First-principles data

With PBEsol, we obtain for monoclinic ordered Al₀.₅Ga₁.₅PBi (C2) a Hill shear modulus of 34.15 GPa, a VRH-averaged elastic modulus E of 86.08 GPa, a maximum zone-centre vibrational frequency of the computational cell of 414.8 1/cm, an enthalpy of mixing ΔH_mix from the I4̄2d end members Al₂PBi and Ga₂PBi of 2.908 meV per atom, a Poisson's ratio from the Hill-averaged bulk and shear moduli of 0.260 and a polycrystalline longitudinal sound velocity of 4.225 km/s.

Calculations on triclinic BeAg₂GeTe₃Se (P1) with PET-OMAD-S (machine-learned potential) yield a Hill shear modulus of 17.32 GPa, a VRH-averaged elastic modulus E of 46.64 GPa, a Poisson's ratio from the Hill-averaged bulk and shear moduli of 0.347, a polycrystalline longitudinal sound velocity of 3.523 km/s, a shear sound speed (polycrystalline) of 1.706 km/s and a Debye temperature (elastic) of 191.5 K.

With SevenNet-0 (machine-learned potential), we obtain for HfTi2PtS8 (C2/m) a Hill shear modulus of 17.10 GPa, a VRH-averaged elastic modulus E of 44.38 GPa, a Poisson's ratio from the Hill-averaged bulk and shear moduli of 0.298, a polycrystalline longitudinal sound velocity of 3.484 km/s, a shear sound speed (polycrystalline) of 1.870 km/s and a Debye temperature (elastic) of 227.0 K.

With PBEsol, we obtain for orthorhombic ordered Ga₀.₈In₀.₂Sb (Imm2) a Hill shear modulus of 27.81 GPa, a VRH-averaged elastic modulus E of 70.20 GPa, a Poisson's ratio from the Hill-averaged bulk and shear moduli of 0.262, a HV (empirical estimate) of 4.199 GPa, a polycrystalline longitudinal sound velocity of 3.922 km/s and a shear sound speed (polycrystalline) of 2.227 km/s.

Calculations on tetragonal BaHgSbH (P4/nmm) with PET-MAD-S 1.6 (machine-learned potential) yield a Hill shear modulus of 16.73 GPa, a VRH-averaged elastic modulus E of 42.93 GPa, a C11 of 60.84 GPa, a C12 of 21.83 GPa, a C13 of 24.86 GPa and a C33 of 38.50 GPa.

Calculations on trigonal ordered Mg₀.₂₅Zn₀.₇₅S₀.₇₅Te₀.₂₅ (P3m1) with PBEsol yield a Hill shear modulus of 23.03 GPa, a VRH-averaged elastic modulus E of 61.47 GPa, a C11 of 94.69 GPa, a C12 of 46.46 GPa, a C13 of 37.89 GPa and a C33 of 125.4 GPa.

With PET-OMat-S (machine-learned potential), we obtain for hexagonal CuCNTe (P6₃mc) a Hill shear modulus of 12.84 GPa, a VRH-averaged elastic modulus E of 34.35 GPa, a C11 of 44.91 GPa, a C12 of 23.09 GPa, a C13 of 17.68 GPa and a C33 of 140.0 GPa.

With PET-OMat-S+D3(BJ) (machine-learned potential), we obtain for tetragonal MgLaNS (P4/mmm) a Hill shear modulus of 54.45 GPa, a VRH-averaged elastic modulus E of 137.7 GPa, a C11 of 215.2 GPa, a C12 of 77.55 GPa, a C13 of 37.93 GPa and a C33 of 159.8 GPa.

Calculations on tetragonal InPdCu₂Sn₈ (I4/mmm) with MACE-MPA-0 (machine-learned potential) yield a Hill shear modulus of 7.93 GPa, a VRH-averaged elastic modulus E of 22.77 GPa, a C11 of 76.50 GPa, a C12 of 51.38 GPa, a C13 of 47.23 GPa and a C33 of 79.51 GPa.

With PBEsol, we obtain for triclinic Cs₂Zn₃Zr₂S₈ (P1̄) a Hill shear modulus of 13.89 GPa, a VRH-averaged elastic modulus E of 35.82 GPa, a Poisson's ratio from the Hill-averaged bulk and shear moduli of 0.289, a polycrystalline longitudinal sound velocity of 3.511 km/s and a shear sound speed (polycrystalline) of 1.912 km/s.

With PET-MAD-S 1.6 (machine-learned potential), we obtain for hexagonal ZrTaAlC (P6̄m2) a Hill shear modulus of 98.83 GPa, a VRH-averaged elastic modulus E of 239.1 GPa, an energy difference ΔE with respect to the P63mc phase of 8.01 meV per atom, a Poisson's ratio from the Hill-averaged bulk and shear moduli of 0.210, a polycrystalline longitudinal sound velocity of 5.717 km/s and a shear sound speed (polycrystalline) of 3.465 km/s.

Calculations on monoclinic ordered As₂Te₂Se₀.₅S₀.₅ (P2/m) with rVV10 yield a Hill shear modulus of 22.37 GPa, a VRH-averaged elastic modulus E of 56.05 GPa, a Poisson's ratio from the Hill-averaged bulk and shear moduli of 0.253, a polycrystalline longitudinal sound velocity of 3.479 km/s and a shear sound speed (polycrystalline) of 2.001 km/s.

With PET-OMat-S (machine-learned potential), we obtain for tetragonal BeZnGe₂As₄ (I4̄) a Hill shear modulus of 42.31 GPa, a VRH-averaged elastic modulus E of 103.6 GPa, a maximum zone-centre vibrational frequency of the computational cell of 501.5 1/cm, an enthalpy of mixing ΔH_mix from the I4̄2d end members ZnGeAs₂ and BeGeAs₂ of 9.374 meV per atom, a Poisson's ratio from the Hill-averaged bulk and shear moduli of 0.224 and a polycrystalline longitudinal sound velocity of 4.915 km/s.

Calculations on hexagonal Ti₆ZnTe₂ (P6̄2m) with PBEsol yield a Hill shear modulus of 52.03 GPa, a VRH-averaged elastic modulus E of 136.9 GPa, a C11 of 204.9 GPa, a C12 of 107.4 GPa, a C13 of 83.00 GPa and a C33 of 169.6 GPa.

Calculations on hexagonal MgGa₂ (P6/mmm) with PET-OMat-S (machine-learned potential) yield a Hill shear modulus of 5.34 GPa, a VRH-averaged elastic modulus E of 15.43 GPa, a C11 of 60.49 GPa, a C12 of 56.86 GPa, a C13 of 39.23 GPa and a C33 of 47.97 GPa.

With PET-MAD-S 1.6 (machine-learned potential), we obtain for Ra4BiP3H4 (R3m) a Hill shear modulus of 10.10 GPa, a VRH-averaged elastic modulus E of 27.12 GPa, a C11 of 41.72 GPa, a C12 of 27.48 GPa, a C13 of 22.54 GPa and a C33 of 33.44 GPa.

Calculations on orthorhombic ZrIrSi (Pnma) with PBEsol yield a Hill shear modulus of 119.0 GPa, a VRH-averaged elastic modulus E of 302.2 GPa, a Poisson's ratio from the Hill-averaged bulk and shear moduli of 0.270, a polycrystalline longitudinal sound velocity of 5.883 km/s, a shear sound speed (polycrystalline) of 3.302 km/s and a Debye temperature (elastic) of 435.9 K.

With HSE06, we obtain for tetragonal Y₂ZrO₃ (I4/mmm) a Hill shear modulus of 46.21 GPa, a VRH-averaged elastic modulus E of 126.7 GPa, a C11 of 257.2 GPa, a C12 of 190.4 GPa, a C13 of 61.02 GPa and a C33 of 336.2 GPa.

With PET-OMat-S (machine-learned potential), we obtain for monoclinic Sr₄MnPdO₆ (C2/m) a Hill shear modulus of 52.62 GPa, a VRH-averaged elastic modulus E of 133.0 GPa, a maximum zone-centre vibrational frequency of the computational cell of 565.1 1/cm, a Poisson's ratio from the Hill-averaged bulk and shear moduli of 0.264, a polycrystalline longitudinal sound velocity of 5.514 km/s and a shear sound speed (polycrystalline) of 3.124 km/s.

With PET-OMAD-S+D3(BJ) (machine-learned potential), we obtain for orthorhombic Sr₂ZnSbBi (Pmmn) a Hill shear modulus of 19.12 GPa, a VRH-averaged elastic modulus E of 49.33 GPa, a Poisson's ratio from the Hill-averaged bulk and shear moduli of 0.290, a polycrystalline longitudinal sound velocity of 3.196 km/s, a shear sound speed (polycrystalline) of 1.739 km/s and a Debye temperature (elastic) of 185.8 K.

With LDA, we obtain for trigonal Bi₄P₂Se₃ (P3̄m1) a Hill shear modulus of 37.13 GPa, a VRH-averaged elastic modulus E of 90.94 GPa, a C11 of 119.5 GPa, a C12 of 29.90 GPa and a C13 of 34.28 GPa.

With PBEsol, we obtain for rhombohedral LiCu₂Rh₃S₆ (R3̄) a Hill shear modulus of 16.99 GPa, a VRH-averaged elastic modulus E of 48.61 GPa, a maximum zone-centre vibrational frequency of the computational cell of 414.1 1/cm, a Poisson's ratio from the Hill-averaged bulk and shear moduli of 0.431, a polycrystalline longitudinal sound velocity of 4.840 km/s and a shear sound speed (polycrystalline) of 1.686 km/s.

Calculations on tetragonal Ca₂La₄Pd₅Pt (I4/mmm) with PET-OMat-S (machine-learned potential) yield a Hill shear modulus of 18.94 GPa, a VRH-averaged elastic modulus E of 51.36 GPa, a maximum zone-centre vibrational frequency of the computational cell of 179.9 1/cm, an enthalpy of mixing ΔH_mix from the P4/mmm end members CaLa₂Pd₃ and CaLa₂Pt₃ of -5.025 meV per atom, a Poisson's ratio from the Hill-averaged bulk and shear moduli of 0.356 and a polycrystalline longitudinal sound velocity of 3.293 km/s.

Calculations on rhombohedral NiPt₃Au₄ (R3̄m) with EAM (force field) yield a Hill shear modulus of 43.04 GPa, a VRH-averaged elastic modulus E of 120.8 GPa, a C11 of 268.0 GPa, a C12 of 176.0 GPa, a C13 of 173.9 GPa and a C33 of 299.9 GPa.